DFT results

[PBEsol] Zr3VO8 [Pm-3m], at 2 GPa: magnetic moment per atom = 0.08 Bohr magnetons per atom
[optB88-vdW+U] CdMnC2O6 [#148]: magnetic moment per atom = 0.50 Bohr magnetons per atom
[rev-vdW-DF2] VIr3O6 [#146]: magnetic moment per atom = 0.20 Bohr magnetons per atom
[PBEsol] tetrairon nitride [#221], in the unit cell of V4N: magnetic moment per atom = 2.06 Bohr magnetons per atom [observed: unstrained Fe4N (Pm-3m): saturation moment per atom 1.78 μB]